First-principles data

## InGaZnO₄ in the amorphous phase, In atom (bonded to 6 O at 2.17 to 2.25 Å), defect-free, melt-quenched sample 4
LAK on r²SCAN geometries results
remark: such values missed their lab check, which had only other elements; a learned potential made the glass
quadrupole coupling C_Q of ¹¹⁵In: 150 MHz